Computed values

HfO<sub>2</sub> in the tetragonal P42/nmc structure with Al replacing 6.25% of the cations and H replacing 3.12% of the anions, fully relaxed, single Hf<sub>30</sub>Al<sub>2</sub>O<sub>62</sub>H<sub>2</sub> SQS / DFT (r2SCAN) (remark: the same calculation in r2SCAN+rVV10 missed its lab check; the tetragonal cell has distorted in this method) / energy difference from the polar Pca2_1 phase, E − E(Pca2_1): 42.7 meV per formula unit
amorphous phase of In-Ga-Zn-O with 1:4:1 cation stoichiometry, Ga atom (bonded to 5 O; 3.98 Å from the defect) at an O vacancy holding one H (charge -1; as H on metal; the missing O was bonded to 2 Ga and 1 Zn; nearest metals Ga at 1.5 Å, Ga at 1.5 Å, Zn at 2.1 Å, Zn at 3.5 Å and Zn at 3.6 Å) / HSE06 on r2SCAN geometries (remark: such values missed their lab check; a learned potential made the glass; metals trap two of the electrons, and in HSE06 such forms are almost never as stable as charge +1) / ⁷¹Ga C_Q: -23.6 MHz
near-interface Si dangling bond (back bonds: 2 Si, 1 O) in HfO<sub>2</sub> on Si(001), 0.6 Å into the Si from interface 2, the lower (001) face of Si against HfO2, total charge 0, reaction: Si• + H2O → Si-OH + H / LC-ωPBE (remark: one path at one site in one model; the released atom ends up bonded, not free; an end point may not be fully relaxed; more than one step, with one saddle converged; not checked against measurements) / energy of the transition state with respect to the neutral dangling bond plus free H<sub>2</sub>O: 0.89 eV
gas-phase ligand exchange MoOCl3 + Al(N(CH3)2)3 → MoO(N(CH3)2)Cl2 + Al(N(CH3)2)2Cl / ωB97X-D3(BJ) / length of the first reactant's molybdenum–chlorine bond undergoing reaction: 2.24 angstrom / Mayer's bond order for the reacting molybdenum-chlorine bond in the first-listed reactant: 1.09 / Mo Hirshfeld charge (first reactant): 0.76 e / Al–N bond length (reacting bond, second reactant): 1.78 angstrom / second-reactant Mayer bond order for the Al–N bond that undergoes reaction: 1.11 / q<sub>Hirshfeld</sub>(Al) in reactant 2: 0.58 e